Formula & Functional & Remark & Result \\
\hline
amorphous Al$_{0.63}$Mg$_{0.21}$Zr$_{0.16}$O$_{1.475}$ & r2SCAN+rVV10 & a learned potential made the glass & harmonic heat capacity (500 K) 0.875 J/(g K); harmonic heat capacity (600 K) 0.916 J/(g K) \\
amorphous In$_{0.52}$Ga$_{0.48}$O$_{1.5}$ & r2SCAN+rVV10 & a learned potential made the glass & harmonic heat capacity (100 K) 0.179 J/(g K); harmonic heat capacity (150 K) 0.262 J/(g K); harmonic heat capacity (200 K) 0.327 J/(g K); harmonic heat capacity (250 K) 0.375 J/(g K); harmonic heat capacity (300 K) 0.410 J/(g K); harmonic heat capacity (400 K) 0.454 J/(g K) \\
amorphous In$_{0.64}$Sn$_{0.18}$Zn$_{0.13}$Si$_{0.05}$O$_{1.55}$ & r2SCAN+rVV10 & a learned potential made the glass & harmonic heat capacity (500 K) 0.443 J/(g K); harmonic heat capacity (600 K) 0.457 J/(g K) \\
amorphous Si$_{0.3}$Te$_{0.7}$O$_2$ & r2SCAN+rVV10 & a learned potential made the glass & harmonic heat capacity (500 K) 0.501 J/(g K); harmonic heat capacity (600 K) 0.521 J/(g K) \\